Computed values

Q: What does HSE06 hybrid DFT give for In3ScSr2O8 (R-3m, rhombohedral)?
A: The V/N is 15 Å³ per atom.

Task: estimate the rev-vdW-DF2 result for Zr3Te2Se (C2/m, monoclinic).
Answer: V/N 24 Å³ per atom

Q: What does MACE-MPA-0 (machine-learned potential) give for CSi3 (P-4m2) (remark: doubtful: it relaxed to a cell whose proportions differ from the given one's by over 8%)?
A: The V/N is 14 Å³ per atom.

Q: What does HSE06 hybrid DFT give for Fe3B (Pnma) (remark: doubtful)?
A: The V/N is 10 Å³ per atom.

Task: estimate the r2SCAN meta-GGA result for SnInCuTeSe3 (P1, triclinic).
Answer: V/N 28 Å³ per atom

Q: What does HISS give for PbCaBa (P4/nmm, tetragonal)?
A: The V/N is 40 Å³ per atom.

Task: estimate the r2SCAN+D3(BJ) result for KSbBr4 (C2/m, monoclinic).
Answer: V/N 35 Å³ per atom

Q: What does r2SCAN meta-GGA give for V3TaHf2C4 (P-3m1, trigonal)?
A: The V/N is 13 Å³ per atom.